the aqueous-phase reaction between HF and Si(OH)3(AsH2) forming SiF(OH)3 and AsH3 (in pure water, 1 M undissociated molecules, continuum solvation only) was studied in DLPNO-CCSD(T)/CBS//B3LYP-D4 plus ωB97M-V/SMD solvation (remark: checked against only a few measurements; the continuum hydrates HF too weakly), where its G(products) − G(reactants) at 25 °C equals -125.3 kJ/mol.
Within ωB97M-V/SMD//B3LYP-D4, the aqueous reaction H2O + SiH3(OSiH3) → SiH3(OH) + SiH3(OH) (in pure water, 1 M undissociated molecules, continuum solvation only) (remark: checked against only a few measurements) is found to have a G(products) − G(reactants) at 25 °C of 6.2 kJ/mol and an electronic energy change of the reaction of 16.9 kJ/mol.
the solution-phase process HCl + [Ga(OH)3(NH2)]⁻ → NH3 + [GaCl(OH)3]⁻ (solvent: water) (in pure water, 1 M undissociated molecules, continuum solvation only) was studied in DLPNO-CCSD(T)/CBS//B3LYP-D4 plus ωB97M-V/SMD solvation (remark: checked against only a few measurements), where its G(products) − G(reactants) at 25 °C equals -124.0 kJ/mol.
the aqueous reaction SiF3(OSi(OSiH3)3) + H3PO4 → SiF3(OP(O)(OH)2) + Si(OH)(OSiH3)3 (in pure water, 1 M undissociated molecules, continuum solvation only) was studied in PBE0-D3(BJ)/SMD//B3LYP-D4 (remark: checked against only a few measurements), where its G(products) − G(reactants) at 25 °C equals 20.4 kJ/mol.
the reaction producing ScF2(OH)(H2O) plus Sc(OH)3(H2O) from Sc(OH)2(OScF(OH)(H2O))(H2O) and HF in aqueous medium (in pure water, 1 M undissociated molecules, continuum solvation only) was studied in PBE0-D3(BJ)/SMD//B3LYP-D4 (remark: checked against only a few measurements; the continuum hydrates HF too weakly), where its G(products) − G(reactants) at 25 °C equals -25.4 kJ/mol.
Within DLPNO-CCSD(T)/CBS//B3LYP-D4 plus ωB97M-V/SMD solvation, the aqueous reaction CH3COOH + Ga(OH)2(NHGa(OH)2(H2O))(H2O) → Ga(OH)2(OC(O)(CH3))(H2O) + Ga(OH)2(NH2)(H2O) (undissociated molecules at 1 mol/L in pure water, no explicit solvent) (remark: checked against only a few measurements) is found to have a G(products) − G(reactants) at 25 °C of -26.8 kJ/mol.
Within ωB97M-V/SMD//B3LYP-D4, the aqueous reaction HF + Si(OH)3(OSi(OH)(OSi(OH)3)2) → Si(OH)4 + Si(OH)3(OSiF(OH)(OSi(OH)3)) (undissociated molecules at 1 mol/L in pure water, no explicit solvent) (remark: checked against only a few measurements; the continuum hydrates HF too weakly) is found to have a G(products) − G(reactants) at 25 °C of -20.0 kJ/mol and an electronic energy change of the reaction of 1.0 kJ/mol.
Within LC-ωPBE-D3(BJ)/SMD//B3LYP-D4, the aqueous-phase reaction between H2O and SiH(OSiH3)3 forming Si(OH)(OSiH3)3 and H2 (in pure water, 1 M undissociated molecules, continuum solvation only) (remark: checked against only a few measurements) is found to have a G(products) − G(reactants) at 25 °C of -81.6 kJ/mol.
the aqueous reaction H3PO4 + [B(OH)3(OSiH3)]⁻ → [P(O)(OH)2(OB(OH)3)]⁻ + SiH3(OH) (in pure water, 1 M undissociated molecules, continuum solvation only) was studied in DLPNO-CCSD(T)/CBS//B3LYP-D4 plus ωB97M-V/SMD solvation (remark: checked against only a few measurements), where its G(products) − G(reactants) at 25 °C equals -43.7 kJ/mol.
Within ωB97M-V/SMD//B3LYP-D4, the aqueous-phase reaction between CH3C(O)OOH and SiH2(OH)(PH2) forming CH3COOH and SiH2(OH)(OPH2) (in pure water, 1 M undissociated molecules, continuum solvation only) (remark: checked against only a few measurements) is found to have a G(products) − G(reactants) at 25 °C of -402.3 kJ/mol and an electronic energy change of the reaction of -408.1 kJ/mol.
Within ωB97M-V/C-PCM//B3LYP-D4, the aqueous-phase reaction between H2O and Si(OH)(SiH3)3 forming Si(OH)2(SiH3)2 and SiH4 (in pure water, 1 M undissociated molecules, continuum solvation only) (remark: checked against only a few measurements) is found to have a G(products) − G(reactants) at 25 °C of -104.0 kJ/mol.
Within r2SCAN-D4/SMD//B3LYP-D4, the aqueous-phase reaction between HF and SiHF2(SiH3) forming SiF3(SiH3) and H2 (in pure water, 1 M undissociated molecules, continuum solvation only) (remark: checked against only a few measurements; the continuum hydrates HF too weakly) is found to have a G(products) − G(reactants) at 25 °C of -129.6 kJ/mol.
Within LC-ωPBE-D3(BJ)/SMD//B3LYP-D4, the aqueous reaction HF + H16GeSi9 (SMILES [SiH2]1[SiH]2[SiH2][SiH]3[SiH2][SiH]1[SiH2][SiH]([SiH2]2)[GeH2]3) → H17FGeSi9 (SMILES [F][GeH2][SiH]1[SiH2][SiH]2[SiH2][SiH2][SiH2][SiH]([SiH2]2)[SiH2]1) (in pure water, 1 M undissociated molecules, continuum solvation only) (remark: checked against only a few measurements; the continuum hydrates HF too weakly) is found to have a G(products) − G(reactants) at 25 °C of 22.0 kJ/mol.
the aqueous-phase reaction between HCl and Al(OH)2(SbH2)(H2O) forming AlCl(OH)2(H2O) and SbH3 (in pure water, 1 M undissociated molecules, continuum solvation only) was studied in DLPNO-CCSD(T)/CBS//B3LYP-D4 plus ωB97M-V/SMD solvation (remark: checked against only a few measurements), where its G(products) − G(reactants) at 25 °C equals -121.7 kJ/mol.
Within LC-ωPBE-D3(BJ)/SMD//B3LYP-D4, the aqueous-phase reaction between HF and Si(OSiH3)4 forming SiF(OSiH3)3 and SiH3(OH) (in pure water, 1 M undissociated molecules, continuum solvation only) (remark: checked against only a few measurements; the continuum hydrates HF too weakly) is found to have a G(products) − G(reactants) at 25 °C of -19.9 kJ/mol.
the aqueous-phase reaction between H2O2 and Si(OH)3(OSiF3) forming SiF3(OOH) and Si(OH)4 (in pure water, 1 M undissociated molecules, continuum solvation only) was studied in LC-ωPBE-D3(BJ)/SMD//B3LYP-D4 (remark: checked against only a few measurements), where its G(products) − G(reactants) at 25 °C equals 45.6 kJ/mol.
Within ωB97M-V/C-PCM//B3LYP-D4, the transformation of Si(OH)3(OHf(OH)3) into Si(OH)4 and Hf(OH)4 by reaction with H2O under aqueous conditions (in pure water, 1 M undissociated molecules, continuum solvation only) (remark: checked against only a few measurements) is found to have a G(products) − G(reactants) at 25 °C of 15.5 kJ/mol.
the aqueous reaction CH3C(O)OOH + SiH2(GeH3)2 → CH3COOH + SiH(OH)(GeH3)2 (undissociated molecules at 1 mol/L in pure water, no explicit solvent) was studied in ωB97M-V/C-PCM//B3LYP-D4 (remark: checked against only a few measurements), where its G(products) − G(reactants) at 25 °C equals -400.6 kJ/mol.
Within ωB97M-V/C-PCM//B3LYP-D4, the aqueous reaction H2SO4 + Al(OH)2(OAl(OH)2(H2O))(H2O) → S(O)2(OH)(OAl(OH)2(H2O)) + Al(OH)3(H2O) (in pure water, 1 M undissociated molecules, continuum solvation only) (remark: checked against only a few measurements) is found to have a G(products) − G(reactants) at 25 °C of 12.4 kJ/mol.
Within DLPNO-CCSD(T)/CBS//B3LYP-D4 plus ωB97M-V/SMD solvation, the aqueous reaction H3PO4 + Ti(OH)3(NHTi(OH)3) → Ti(OH)3(OP(O)(OH)2) + Ti(OH)3(NH2) (undissociated molecules at 1 mol/L in pure water, no explicit solvent) (remark: checked against only a few measurements) is found to have a G(products) − G(reactants) at 25 °C of -84.5 kJ/mol.
Within ωB97M-V/SMD//B3LYP-D4, the aqueous-phase reaction between HBr and GaCl2(AsH2)(H2O) forming AsH3 and GaBrCl2(H2O) (in pure water, 1 M undissociated molecules, continuum solvation only) (remark: checked against only a few measurements) is found to have a G(products) − G(reactants) at 25 °C of -60.6 kJ/mol and an electronic energy change of the reaction of -60.6 kJ/mol.
the aqueous-phase reaction between HCl and Ga(OH)2(SbH2)(H2O) forming GaCl(OH)2(H2O) and SbH3 (in pure water, 1 M undissociated molecules, continuum solvation only) was studied in LC-ωPBE-D3(BJ)/SMD//B3LYP-D4 (remark: checked against only a few measurements), where its G(products) − G(reactants) at 25 °C equals -63.8 kJ/mol.
the aqueous reaction H3PO4 + H4O4Si2 (SMILES O[Si]1(O)O[SiH2]O1) → Si(OH)2(OSiH2OH)(OP(O)(OH)2) (in pure water, 1 M undissociated molecules, continuum solvation only) was studied in PBE0-D3(BJ)/SMD//B3LYP-D4 (remark: checked against only a few measurements), where its G(products) − G(reactants) at 25 °C equals -84.9 kJ/mol.
Within PBE0-D3(BJ)/SMD//B3LYP-D4, CH3COOH + Si(NH2)4 → Si(NH2)3(OC(O)(CH3)) + NH3 in water (in pure water, 1 M undissociated molecules, continuum solvation only) (remark: checked against only a few measurements) is found to have a G(products) − G(reactants) at 25 °C of -35.1 kJ/mol.
Within LC-ωPBE-D3(BJ)/SMD//B3LYP-D4, the aqueous reaction H2O + H14Si9 (SMILES [SiH2]1[SiH]2[SiH2][SiH]3[SiH2][SiH]1[SiH2][SiH]3[SiH2]2) → H16OSi9 (SMILES O[SiH]1[SiH2][SiH]2[SiH2][SiH]([SiH3])[SiH2][SiH]1[SiH2]2) (in pure water, 1 M undissociated molecules, continuum solvation only) (remark: checked against only a few measurements) is found to have a G(products) − G(reactants) at 25 °C of -26.2 kJ/mol.
the aqueous-phase reaction between Si(NH2)2(NHSiH3)2 and H2O forming SiH3(NH2) and Si(OH)(NH2)2(NHSiH3) (in pure water, 1 M undissociated molecules, continuum solvation only) was studied in DLPNO-CCSD(T)/CBS//B3LYP-D4 plus ωB97M-V/SMD solvation (remark: checked against only a few measurements), where its G(products) − G(reactants) at 25 °C equals -37.4 kJ/mol.
Within PBE0-D3(BJ)/SMD//B3LYP-D4, the aqueous reaction H3PO4 + Al(OH)2(OAl(OH)2(H2O))(H2O) → P(O)(OH)2(OAl(OH)2(H2O)) + Al(OH)3(H2O) (in pure water, 1 M undissociated molecules, continuum solvation only) (remark: checked against only a few measurements) is found to have a G(products) − G(reactants) at 25 °C of 2.3 kJ/mol.
the aqueous-phase reaction between CH3C(O)OOH and SiH(GeH3)3 forming CH3COOH and SiH(GeH3)2(OGeH3) (in pure water, 1 M undissociated molecules, continuum solvation only) was studied in r2SCAN-D4/SMD//B3LYP-D4 (remark: checked against only a few measurements), where its G(products) − G(reactants) at 25 °C equals -391.7 kJ/mol.
Within ωB97M-V/SMD//B3LYP-D4, the aqueous reaction H3PO4 + Ge(OH)3(NHGe(OH)3) → P(O)(OH)2(OGe(OH)3) + Ge(OH)3(NH2) (in pure water, 1 M undissociated molecules, continuum solvation only) (remark: checked against only a few measurements) is found to have a G(products) − G(reactants) at 25 °C of -16.4 kJ/mol and an electronic energy change of the reaction of -14.5 kJ/mol.
the transformation of Si(OH)3(OAl(OH)2(H2O)) into Si(OH)4 and Al(OH)3(H2O) by reaction with H2O under aqueous conditions (in pure water, 1 M undissociated molecules, continuum solvation only) was studied in ωB97M-V/C-PCM//B3LYP-D4 (remark: checked against only a few measurements), where its G(products) − G(reactants) at 25 °C equals 22.9 kJ/mol.
the aqueous reaction HCl + Sc(OH)2(OScF(OH)(H2O))(H2O) → ScFCl(OH)(H2O) + Sc(OH)3(H2O) (undissociated molecules at 1 mol/L in pure water, no explicit solvent) was studied in PBE0-D3(BJ)/SMD//B3LYP-D4 (remark: checked against only a few measurements), where its G(products) − G(reactants) at 25 °C equals -24.7 kJ/mol.
Within LC-ωPBE-D3(BJ)/SMD//B3LYP-D4, the aqueous-phase reaction between HCl and GaCl2(AsH2)(H2O) forming AsH3 and GaCl3(H2O) (in pure water, 1 M undissociated molecules, continuum solvation only) (remark: checked against only a few measurements) is found to have a G(products) − G(reactants) at 25 °C of -55.5 kJ/mol.